DFT results

Formula, Space group, System, Method, Atomic volume [A^3/atom]
Cd2Hg3Te5, R3m, -, DFT-r2SCAN, 35.5
La4BiS7, P-4m2, at 1 GPa, DFT-HSE06, 23.6
FePtNi4, Cmmm, +3% biaxial strain in the (100) plane, SevenNet-0 (machine-learned potential), 12.0
Al5N3PAs, Imm2, -, PET-MAD-S 1.6 (machine-learned potential), 14.1